Computed values

According to r²SCAN, LiTiO2 (space group I4_1/amd) has a volume-normalized absorption cross-section of a small spherical particle in water, averaged over λ = 700–1350 nm of 9.8 μm² per μm³ and a volume-normalized absorption cross-section of a small spherical particle in water, averaged over λ = 400–700 nm of 39.2 μm² per μm³. According to r²SCAN, GaV2O4 (space group I4_1/amd) has a volume-normalized absorption cross-section of a small spherical particle in water, averaged over λ = 700–1350 nm of 2.5 μm² per μm³ and a volume-normalized absorption cross-section of a small spherical particle in water, averaged over λ = 400–700 nm of 4.4 μm² per μm³. At the r²SCAN level, SrNiH3 (space group P63/mmc) shows a volume-normalized absorption cross-section of a small spherical particle in water, averaged over λ = 700–1350 nm of 12.1 μm² per μm³ and a volume-normalized absorption cross-section of a small spherical particle in water, averaged over λ = 400–700 nm of 13.1 μm² per μm³. According to r²SCAN, layered perovskite Sr2MoO4 (space group I4/mmm) has a volume-normalized absorption cross-section of a small spherical particle in water, averaged over λ = 700–1350 nm of 16.8 μm² per μm³ and a volume-normalized absorption cross-section of a small spherical particle in water, averaged over λ = 400–700 nm of 10.0 μm² per μm³.